Calculated properties

compound	symmetry	case	theory	result
Ge₂SSe	Amm2	-	r2SCAN+rVV10	volume 21 Å³ per atom
Ga₂S₂Te	I4₁md	+0.8% isotropic strain within the (001) plane	HSE06@PBE	calculated smallest direct gap 3.084 eV
NbScLaNaO₆	C2/m	uniaxial strain ∥ [100]: +1%	PET-OMAD-S+D3(BJ) (machine-learned potential)	volume 13 Å³ per atom
Sn₂ZrHfSe₈	-	two-dimensional crystal, +1.2% in-plane uniaxial strain perpendicular to the shortest lattice vector	vdW-DF2	work function 6.1 eV